Ba2GeNAs(010) slab (P21/m), film thickness 4.2 Å
functional: optPBE-vdW
calculated lowest direct bandgap: 0.630 eV